{"formula": "GaAl₂As₃", "sg": "P3m1, no. 156", "xc": "rSCAN", "calculated Eg^dir [eV]": 1.391}
{"formula": "NiCuAl₃", "sg": "P3m1, no. 156", "case": "+2.4% shear deformation between [1-100] and [0001]", "xc": "PBEsol", "average nearest-neighbor distance ⟨dNN⟩ [Å]": 2.426, "minimum first-shell distance around Cu [Å]": 2.445, "largest Cu–ligand distance in the first coordination shell [Å]": 2.773}